According to DD-PBE0, a La-for-Gd substitution (La(Gd)) in monoclinic GdH2O2Cl in P21/m (substitution level 1/4) has a calculated largest gap near EF of 7.093 eV, a calculated energy separation between the highest filled and lowest empty states of 7.093 eV, a total magnetization of the cell of 21 μ_B and a maximum local spin moment of 6.852 μ_B. At the HSE06 hybrid DFT level, monoclinic Nb5V(110) surface in C2/m (12.2 Å thick layer) shows a DOS within ~0.2 eV of EF of 0.945 states/eV per atom. At the r2SCAN+D3(BJ) level, Sc substituting for Zn in chalcopyrite ZnSnP2 in I-42d (1 in 10) shows a substitutional energy of -0.14 eV. According to r2SCAN meta-GGA, a vanadium-for-Os substitution in monoclinic Rb2OsF2Br4 in C2/m (substitution level 1/4) has a total magnetization of the cell of 7 μ_B and a maximum local spin moment of 1.146 μ_B. According to DFT (PBEsol), triclinic Mg19Sn2In3 in P1 (middle impurity pair) (remark: doubtful: the reference from which the result counts may be unsound) has a pair interaction energy (negative = attractive) of 0.003 eV. At the vdW-DF2 level, a neutral Si vacancy defect (Vac(Si)) (site 4 of 9) in monoclinic ordered Ge0.4375Si0.5625 in Cm (supercell of 48 atoms) (remark: doubtful: a label or description may not fit the structure that was computed) shows a calculated energy separation between the highest filled and lowest empty states of 0.000 eV. At the HSE06 hybrid DFT level, a neutral native O interstitial (O(i)) in monoclinic La2MnNiO6 (40-atom supercell, elemental reference states) (remark: doubtful: the cells may differ in a second way, such as a distortion that only some of them made, so their differences needn't come from the stated change) shows a defect formation enthalpy ΔHf of 2.29 eV. According to r2SCAN meta-GGA, tetragonal ordered Hf0.5Ti0.5Rh3 in P4/mmm has a DOS within ~0.4 eV of EF of 0.841 states/eV per atom. According to PET-OMat-S (machine-learned potential), triclinic Fe2Pd2Ni3Pt3 in P1 has a formation energy from the elements of -0.12 eV per atom. According to r2SCAN meta-GGA, AgMnSe2 in P-3m1 has a mean atomic volume of 20.3 Å³/atom. At the DFT (PBEsol) level, monoclinic MgAgCl3 in P21/m (remark: doubtful) shows a harmonic average of the effective mass of holes over crystal directions of 1.751 m_e. At the r2SCAN+rVV10 level, triclinic NiCu7Zn4 in P-1 shows a DOS within ~0.4 eV of EF of 0.324 states/eV per atom. According to DFT (PBEsol), neutral Al on the Hf site (Al(Hf)) in trigonal Hf3Au2CuAl3 in P31m (27-atom supercell, elemental reference states) has a defect formation enthalpy ΔHf of 0.83 eV. According to HISS, tetragonal Zr3Fe2Ir(110) surface in P4/mmm (4.5 Å thick layer) (remark: doubtful: it includes the strain energy of another functional's geometry) has an E_surf of 1.51 J/m2. According to HSE06 hybrid DFT, PbS2 in Pa-3 has a calculated largest gap near EF of 1.549 eV and a calculated energy separation between the highest filled and lowest empty states of 1.549 eV. According to DFT-LDA, a neutral Ca vacancy defect (Vac(Ca)) (site 2 of 2) in hexagonal CaSb in P-62m (supercell of 36 atoms) has a calculated energy separation between the highest filled and lowest empty states of 0.000 eV. According to DFT (PBEsol), a (10-11) surface slab of Zr3O2 (t ≈ 12 Å, outermost Zr atoms replaced with Sn) has a work function of 3.71 eV. According to DFT (PBEsol), the neutral H interstitial (H(i)) in cubic MnZnFe4O8 in F-43m (supercell of 28 atoms) has a DOS within ~0.4 eV of EF of 0.627 states/eV per atom, a spin polarization around the Fermi energy of -74.19 %, a total magnetization of the cell of 19.01 μ_B and a maximum local spin moment of 3.617 μ_B. According to r2SCAN meta-GGA, a W-for-Nb substitution (W(Nb)) in tetragonal Nb2Pd9Bi in P4/mmm (substitution level 1/4) has a DOS within ~0.4 eV of EF of 0.745 states/eV per atom. According to r2SCAN+D3(BJ), the neutral Ar interstitial (Ar(i)) in monoclinic ordered Cs1.5Rb0.5AgBi in Pm (supercell of 32 atoms) has a calculated largest gap near EF of 1.167 eV and a calculated energy separation between the highest filled and lowest empty states of 1.167 eV. According to HSE06 hybrid DFT, a Hf-for-Sc substitution (Hf(Sc)) in CrB-type ScSi (substitution level 1/14) has a DOS within ~0.4 eV of EF of 0.368 states/eV per atom. At the MN15-L level, a La-for-Y substitution (La(Y)) (site 1 of 2) in orthorhombic Y3MoC3 in Cmcm (16.7% La-doped) shows a DOS within ~0.4 eV of EF of 0.379 states/eV per atom. At the r2SCAN+SOC level, a W-for-Sn substitution (W(Sn)) in Cr3Si-type Mo3Sn (substitution level 1/8) shows a DOS within ~0.4 eV of EF of 0.623 states/eV per atom. At the HSE06 hybrid DFT level, a Ga-for-Zn substitution (Ga(Zn)) in wurtzite-stannite Cu2ZnSiSe4 (substitution level 1/4) (remark: doubtful: it includes the strain energy of another functional's geometry) shows a substitutional energy of 1.55 eV. According to AM05, orthorhombic W2B2C in Imm2 (remark: doubtful: it includes the strain energy of another functional's geometry) has a mixing energy relative to W2B3 and W2C3 in the Imm2 structure of 206.5 meV per atom. According to r2SCAN meta-GGA, neutral Ga on the In site (Ga(In)) (next to 2 As and 2 Sb) in orthorhombic ordered In0.4Ga0.6As0.2Sb0.8 in Imm2 (supercell of 30 atoms) (remark: doubtful: the k-points may have missed a band edge, or a crossing of bands) has a calculated energy separation between the highest filled and lowest empty states of 0.021 eV. According to SevenNet-0 (machine-learned potential), neutral Sb on the As site (Sb(As)) (site 1 of 2) in orthorhombic Ga7PAs2Sb4 in Imm2 (28-atom supercell, elemental reference states) has a defect formation enthalpy ΔHf of 0.43 eV. At the r2SCAN+D3(BJ) level, a freestanding sheet of ordered InSe0.75S0.25 (remark: doubtful) shows an E_vac − E_VBM of 6.36 eV. According to OFR2, a (11-20) surface slab of ScAuIn (t ≈ 9 Å, outermost In atoms replaced with Ga) has a work function of 4.12 eV. At the HSE06 hybrid DFT level, a Rh-for-Ti substitution (Rh(Ti)) in trigonal TiCoSi in P31m (substitution level 1/9) shows a DOS within ~0.4 eV of EF of 0.317 states/eV per atom. According to DFT (PBEsol), orthorhombic TiIr5(010) surface in Cmmm (11.6 Å thick layer) has a DOS within ~0.2 eV of EF of 0.988 states/eV per atom. According to HSEsol, the (010) surface of MnNi5 in Cmmm (20.9 Å film) (remark: doubtful: it includes the strain energy of another functional's geometry) has an E_surf of 2.52 J/m2.